Calculated properties

r2SCAN+SOC gives V₂Ru₃Ir₃ in R3̄m (2 + 2 superlattice) an electronic density of states near the Fermi level (within about 0.4 eV) of 0.780 states/eV per atom.
PBEsol gives Y₂Co₃RuSi₂Ge₂ in Pmm2 (1 + 1 superlattice) a mean bond length at the Si site for 5-fold coordination of 2.321 Å.
DD-r2SCANH gives ordered CaGe₀.₅Si₀.₅N₂ in I4̄ a theoretical bandgap energy of 5.70 eV.
PBEsol gives ordered Ag₂In₀.₅Ga₀.₅ in Amm2 (1 + 1 superlattice) a volume per atom of 17.4 Å³/atom.
PBEsol predicts that Mn₂Co₄AlGe in P4/mmm (1 + 1 superlattice) has a magnetic moment of 1.13 μB/atom.
In the lab, SrO (Fm-3m) shows a shear modulus of 60.7 GPa (240 K, Hill average of single-crystal elastic constants) and a Young's modulus of 146.9 GPa (240 K, Hill average of single-crystal elastic constants). WC predicts that SrO in P6₃/mmc has a G_H of 51.44 GPa, a Hill-averaged Young's modulus of 130.7 GPa, an elastic constant C11 of 165.8 GPa, an elastic constant C12 of 73.45 GPa, an elastic constant C13 of 34.08 GPa and an elastic constant C33 of 242.5 GPa.
r²SCAN predicts that Mg₂TiNb₂In in Amm2 (1 + 1 superlattice) has an electronic density of states near the Fermi level (within about 0.4 eV) of 0.888 states/eV per atom.
vdW-DF-cx gives YScN₂ in P4/mmm (1 + 1 superlattice) a volume per atom of 13.0 Å³/atom.
HSE06 gives In₃Ga₃As₂Sb₄ in C222 (1 + 1 superlattice) a theoretical bandgap energy of 0.00 eV.
PBEsol gives Cu₃C in R3̄c an enthalpy of formation of 0.62 eV per atom.
PBEsol predicts that HfTiTe₃ in P2₁/m has a theoretical bandgap energy of 0.00 eV.
r²SCAN predicts that LaPd₂SbAs in P4/nmm has a theoretical bandgap energy of 0.00 eV.